compound  space group  functional  remark  result
Ir₂NiSi₆  P3̄m1  SevenNet-l3i5 (machine-learned potential)  -  elastic constant C11 157.6 GPa; elastic constant C12 132.2 GPa; elastic constant C13 157.0 GPa; elastic constant C33 219.3 GPa; elastic constant C44 0.28 GPa
ordered Sn₀.₂₅Ge₀.₅Si₀.₂₅Te₂  P4̄  PET-OMat-S (machine-learned potential)  doubtful: it relaxed to a cell whose proportions differ from the given one's by over 8%  elastic constant C11 14.32 GPa; elastic constant C12 -4.12 GPa; elastic constant C13 11.94 GPa; elastic constant C33 21.56 GPa; elastic constant C44 8.59 GPa
KVI₃  P6₃/mmc  MACE-MPA-0 (machine-learned potential)  not the ground state  elastic constant C11 26.65 GPa; elastic constant C12 10.81 GPa; elastic constant C13 6.81 GPa; elastic constant C33 29.27 GPa; elastic constant C44 -2.10 GPa
PtCuAl  P-3m1  SevenNet-0 (machine-learned potential)  -  elastic constant C11 205.2 GPa; elastic constant C12 155.0 GPa; elastic constant C13 116.9 GPa; elastic constant C33 214.0 GPa; elastic constant C44 13.26 GPa
PdSnTe  F4̄3m  SevenNet-l3i5 (machine-learned potential)  -  elastic constant C11 106.1 GPa; elastic constant C12 73.55 GPa; elastic constant C44 -3.56 GPa
Ta₂Ti₂C₃  R3m  PBEsol  doubtful: the cell is unstable against strain in DFT  elastic constant C11 416.3 GPa; elastic constant C12 145.9 GPa; elastic constant C13 147.3 GPa; elastic constant C33 394.9 GPa; elastic constant C44 -123.6 GPa
CsKSbH  P3m1  BEEF-vdW  -  elastic constant C11 16.41 GPa; elastic constant C12 6.79 GPa; elastic constant C13 2.09 GPa; elastic constant C33 10.25 GPa; elastic constant C44 0.84 GPa
Al₄ZnGa  P4/mmm  SevenNet-0 (machine-learned potential)  -  elastic constant C11 82.48 GPa; elastic constant C12 60.38 GPa; elastic constant C13 52.04 GPa; elastic constant C33 76.90 GPa; elastic constant C44 -10.66 GPa
Li₄CuSi  P4/mmm  PET-OMat-S (machine-learned potential)  doubtful: the cell is unstable against strain in DFT  elastic constant C11 8.72 GPa; elastic constant C12 33.05 GPa; elastic constant C13 20.99 GPa; elastic constant C33 34.29 GPa; elastic constant C44 14.85 GPa
Ti4N3  R-3m  PBEsol  doubtful: the cell is unstable against strain in DFT  elastic constant C11 474.6 GPa; elastic constant C12 124.5 GPa; elastic constant C13 125.7 GPa; elastic constant C33 451.6 GPa; elastic constant C44 -147.9 GPa
CaZnO2  R-3m  SevenNet-l3i5 (machine-learned potential)  -  elastic constant C11 85.96 GPa; elastic constant C12 30.15 GPa; elastic constant C13 48.17 GPa; elastic constant C33 249.2 GPa; elastic constant C44 -1.78 GPa
NaMg₄SbBi₂  P4/mmm  PBEsol  doubtful: the cell is unstable against strain in DFT  elastic constant C11 60.02 GPa; elastic constant C12 10.01 GPa; elastic constant C13 12.14 GPa; elastic constant C33 49.96 GPa; elastic constant C44 -14.52 GPa
BaO  P42/mnm  PBEsol  -  elastic constant C11 38.79 GPa; elastic constant C12 43.52 GPa; elastic constant C13 53.64 GPa; elastic constant C33 86.09 GPa; elastic constant C44 12.87 GPa
Rb₂NbF₄  I4/mmm  r2SCAN  doubtful: the cell is unstable against strain in DFT  elastic constant C11 100.0 GPa; elastic constant C12 30.27 GPa; elastic constant C13 26.20 GPa; elastic constant C33 74.68 GPa; elastic constant C44 -50.81 GPa
CsNbCl₆  R3̄m  PET-MAD-S 1.6 (machine-learned potential)  -  elastic constant C11 16.68 GPa; elastic constant C12 9.24 GPa; elastic constant C13 5.05 GPa; elastic constant C33 24.88 GPa; elastic constant C44 -0.80 GPa
Pb₅HgS₆  P3̄m1  SevenNet-l3i5 (machine-learned potential)  doubtful: the cell is unstable against strain in DFT  elastic constant C11 5.30 GPa; elastic constant C12 118.6 GPa; elastic constant C13 45.26 GPa; elastic constant C33 79.93 GPa; elastic constant C44 -65.98 GPa
Ti4V2C3  P31m  HSE06  doubtful: the cell is unstable against strain in DFT  elastic constant C11 350.2 GPa; elastic constant C12 93.90 GPa; elastic constant C13 64.08 GPa; elastic constant C33 358.1 GPa; elastic constant C44 -338.5 GPa
SrLiO₂  P4/mmm  MACE-MPA-0 (machine-learned potential)  doubtful: the cell is unstable against strain in DFT  elastic constant C11 139.3 GPa; elastic constant C12 52.34 GPa; elastic constant C13 39.27 GPa; elastic constant C33 160.4 GPa; elastic constant C44 29.17 GPa
ZrTiV4  F-43m  PET-OMat-S (machine-learned potential)  -  elastic constant C11 104.0 GPa; elastic constant C12 125.9 GPa; elastic constant C44 3.25 GPa
SrRhCl6  R-3m  SevenNet-l3i5 (machine-learned potential)  doubtful: it relaxed to a cell whose proportions differ from the given one's by over 8%  elastic constant C11 12.55 GPa; elastic constant C12 7.48 GPa; elastic constant C13 10.91 GPa; elastic constant C33 52.62 GPa; elastic constant C44 6.62 GPa
Rb₂YGaBr₆  R3̄  PBEsol  doubtful: the cell is unstable against strain in DFT  elastic constant C11 25.90 GPa; elastic constant C12 18.34 GPa; elastic constant C13 11.57 GPa; elastic constant C33 15.27 GPa; elastic constant C44 -3.05 GPa
MgAcSiBr  R3̄m  SevenNet-0+D3(BJ) (machine-learned potential)  -  elastic constant C11 63.70 GPa; elastic constant C12 33.78 GPa; elastic constant C13 32.11 GPa; elastic constant C33 43.36 GPa; elastic constant C44 24.60 GPa
Sr₂Zn₂BiSbF₂  P4mm  PBEsol  doubtful: the cell is unstable against strain in DFT  elastic constant C11 96.25 GPa; elastic constant C12 30.11 GPa; elastic constant C13 33.24 GPa; elastic constant C33 57.45 GPa; elastic constant C44 -10.43 GPa
SnCd₃Te₄  I4̄2m  PBEsol  doubtful: the cell is unstable against strain in DFT  elastic constant C11 43.17 GPa; elastic constant C12 34.05 GPa; elastic constant C13 33.50 GPa; elastic constant C33 43.88 GPa; elastic constant C44 -7.75 GPa